Computed values

| compound | system | functional | remark | (+/0) defect level above the top of the valence band [eV] | donor ionization energy (+/0) [eV] |
|---|---|---|---|---|---|
| sanmartinite (WZnO₄) | F at the O position (FO), Wyckoff position 4g (0.28, 0.39, 0.06) | r²SCAN with HSE06 band edges | further charges may be stable | 3.68 | 0.71 |